CaPtGeSi₂ (I4mm), (100) slab, 12.8 Å film | DFT-r2SCAN | E_vac − EF: 4.2 eV
CaSbF6 (R-3), (10-10) surface, 8.7 Å film | DFT-HSE06 | E_vac − EF: 6.1 eV
Sr₃Al₂Sn₂ (Immm), (100) slab, 11.1 Å film | r2SCAN+SOC | E_vac − EF: 3.6 eV
Ir5Rh4 (I4/mmm), (100) surface, 4.0 Å film | optB88-vdW | E_vac − EF: 4.7 eV
Ta₆Mo (R-3), (10-10) slab, 10.5 Å film | HISS | E_vac − EF: 4.4 eV
Sc₂ZrGa₂ (P4/mbm), (100) slab, 11.4 Å film | HISS | E_vac − EF: 3.6 eV
ScPt3Al2 (P63/mmc), (10-10) surface, 7.4 Å film | DFT (LDA) | E_vac − EF: 4.5 eV
Y₃Te₂S₂ (C2/m), (001) slab, 21.5 Å film | r2SCAN+rVV10 | E_vac − EF: 4.2 eV
TaVB4 (P6/mmm), (11-20) surface, 9.1 Å film | optPBE-vdW | E_vac − EF: 5.1 eV
Cu₂SiSe₃ (Cc), (010) slab, 5.8 Å film | DFT-r2SCAN (remark: doubtful) | E_vac − EF: 5.4 eV
MoPt₂, (001) thin film, about 12 Å thick | PBEsol+SOC | E_vac − EF: 5.5 eV
SnAt₂, Ag_Sn in a sheet, 1 in 12 | DFT-PBEsol | E_vac − EF: 5.3 eV
Y₆Rh₅Ga (Immm), (001) slab, 21.7 Å film | vdW-DF-C09 | E_vac − EF: 2.9 eV
Ba₂AgSi, (11-20) thin film, about 9 Å thick (on the ordered crystal's own axes) | HSE03 | E_vac − EF: 2.5 eV
Hf₂CoSi₂ (C2/m), (010) slab, 7.7 Å film | DFT-HSE06 | E_vac − EF: 4.4 eV
Pt₂AgGa₂ (P4/mbm), (100) slab, 7.4 Å film | TASK (remark: doubtful) | E_vac − EF: 4.6 eV
Ir₂MnTe₆, (010) thin film, about 8 Å thick (on the ordered crystal's own axes), with Rh for the outermost Ir | BEEF-vdW | E_vac − EF: 4.9 eV
RuNi₃Al₄ (P4/mmm), (110) slab, 6.2 Å film | DFT-HSE06 | E_vac − EF: 4.8 eV
Ti₄SnC₂P (P-6m2), (11-20) slab, 7.9 Å film | DFT-HSE06 | E_vac − EF: 3.9 eV
Sb₃Se₄ (R-3m), two-dimensional crystal, 2 layers | HSE06+D3(BJ) (remark: doubtful) | E_vac − EF: 4.5 eV
Fe₂RhAu (I4/mmm), (100) slab, 5.7 Å film | DFT-r2SCAN | E_vac − EF: 4.7 eV
Fe₂ZrSi₂ (I4/mmm), (100) slab, 3.8 Å film | optB88-vdW | E_vac − EF: 4.5 eV
Hf2Pt2InSb (I-42d), (110) surface, 8.9 Å film | mBEEF | E_vac − EF: 4.4 eV
Ca₃Ga₄Si₂ (C2/m), (110) slab, 7.8 Å film | HISS | E_vac − EF: 4.2 eV
TiAg, (101) thin film, about 14 Å thick, with Au for the outermost Ag | HSEsol | E_vac − EF: 4.5 eV
BaPd2Al (Pmmn), (100) surface, 8.6 Å film | DFT-PBEsol | E_vac − EF: 3.2 eV
Y₆GeTe₃Se₂ (C2/m), (010) slab, 18.6 Å film | HSE12s | E_vac − EF: 2.7 eV
RuCuAl₂ (Fm-3m), (110) slab, 10.5 Å film | DFT-r2SCAN | E_vac − EF: 4.8 eV
CoPd₄Al₅ (P4/mmm), (110) slab, 8.5 Å film | HISS (remark: doubtful) | E_vac − EF: 4.8 eV
Pt₅Zn₂Al (Pbam), (100) slab, 10.8 Å film | DFT-PBEsol | E_vac − EF: 5.0 eV
Sr₃Al₂Si₂ (Immm), (010) slab, 11.9 Å film | DFT-HSE06 | E_vac − EF: 3.3 eV
La₂Fe₂Al₂C (C2/m), (010) slab, 10.5 Å film | DFT-PBEsol | E_vac − EF: 3.6 eV